Simulation summary

Q: What does r2SCAN meta-GGA give for ScHfAl2 (space group Cmmm)?
A: The shear modulus is 63.0 GPa, the Young's modulus is 156 GPa, the Poisson's coefficient ν is 0.24, the crystallographic density Dx is 6.09 g cm⁻³, the bulk modulus B is 98.1 GPa and the A^U is 0.96.

Q: What does r²SCAN+rVV10 give for EuYbInS4 (space group Pnma)?
A: The magnitude of e²qQ/h at the In site is 106 MHz and the highest In NQR frequency is 17.3 MHz.

Task: estimate the r²SCAN+rVV10 result for the 119Sn Mössbauer spectrum of Au3Sn2Bi3 (space group Cmcm).
Answer: Sn isomer shift δ (vs. CaSnO₃ or SnO₂) 2.52 mm/s, nuclear quadrupole splitting of Sn 0.73 mm/s, EFG Vzz (Sn) -8.19 ×10²¹ V/m² and (Vxx − Vyy)/Vzz at the Sn site 0.70

Task: estimate the r2SCAN meta-GGA result for hcp Rh (space group P6₃/mmc).
Answer: shear modulus 111 GPa, Young's modulus 294 GPa, Poisson's coefficient ν 0.33, crystallographic density Dx 12.4 g cm⁻³, bulk modulus B 281 GPa and A^U 0.47
When Rh (A1, Fm-3m) is measured, the Young's modulus is 378.93 GPa. When Rh (Fm-3m) is measured, the density is 12.44 g/cm³ (at STP). When Rh (fcc, Fm-3m) is measured, the shear modulus is 147.1 GPa, the Poisson's ratio is 0.26 (298 K, annealed) and the bulk modulus is 276 GPa.

Q: What does r2SCAN meta-GGA give for CoPt (space group P4/nmm)?
A: The number of 3d electrons per cobalt atom in filled states is 7.7, the centroid of the occupied Co 3d PDOS (EF = 0) is -3.05 eV, the number of 5d electrons per platinum atom in filled states is 9.0 and the centroid of the occupied Pt 5d PDOS (EF = 0) is -3.58 eV.

Task: estimate the r2SCAN meta-GGA result for MgHf₂Zn₂ (space group P4/mbm).
Answer: color coordinate L* 81, a* value -1, b* coordinate in CIELAB colour space 5 and colour coordinate C* (CIELAB) 5

Q: What does HSE06 hybrid DFT give for Li₂MnRuO₆ (space group C2)?
A: The theoretical minimum direct band gap is 1.60 eV.

Q: What does r2SCAN meta-GGA give for Cr3GaN (space group P-4m2)?
A: The Curie–Weiss temperature is -1810 K.